Computed values

Task: estimate the rev-vdW-DF2 result for solid Al2(OtBu)2(Me)2Cl2 (molecular solid, space group: P21/c, formula units per primitive cell: 2, packing: hypothetical, from the Ga analog).
Answer: average Al–Cl bond length 2.163 angstrom, average Al–O bond length 1.841 angstrom, average Al–C bond length 1.945 angstrom, nearest Cl–H distance between neighboring molecules 2.74 angstrom, closest intermolecular H···H contact 2.38 angstrom and nearest C–H distance between neighboring molecules 3.03 angstrom

Task: estimate the rev-vdW-DF2 result for solid Al2(NHtBu)2Cl4 (molecular solid, space group: P21/c, formula units per primitive cell: 2, packing: hypothetical, from the Ga analog).
Answer: average Al–Cl bond length 2.134 angstrom, average Al–N bond length 1.942 angstrom, nearest Cl–H distance between neighboring molecules 2.55 angstrom, closest intermolecular H···H contact 2.26 angstrom and nearest C–H distance between neighboring molecules 2.98 angstrom